Crystal & Space group & Case & Method & Energy of formation of the defect with the Fermi energy at the gap centre, in the growth limit that favours it [eV] \\
\hline
In$_{2}$SeS$_{2}$ & I4$_{1}$/amd & substitutional chlorine impurity at the sulfur site (Cl$_{\mathrm{S}}$) & the study of a defect (r2SCAN, against HSE06's band edges) & -0.11 \\
Nd$_{2}$O$_{2}$Te (neodymium oxytelluride) & I4/mmm & substitutional calcium impurity at the neodymium site (Ca$_{\mathrm{Nd}}$) & the study of a defect (r2SCAN, against HSE06's band edges) & -0.33 \\
Sc2W3O12 & Pbcn & interstitial H & the study of a defect (r2SCAN, against HSE06's band edges) & 0.55 \\
Mg13TeS12 & C2/m & interstitial H & the study of a defect (r2SCAN, against HSE06's band edges) & 1.75 \\